Calculated properties

Calculations on cubic Laves phase Al2Lu with GGA-PBEsol yield a resistivity at 300 K of 24 μΩ cm. Calculations on CuLi2SiP [No. 38] with r²SCAN yield a net moment of 0.0 μB per atom. Calculations on HgAg3AsO4 [No. 1] with r²SCAN yield a mean electron mass of 0.35 electron masses. Calculations on BiYPbSe4 [No. 10] with r2SCAN, of the electrons alone, at long wavelengths yield a refractive index of 3.683 and a birefringence of 0.115.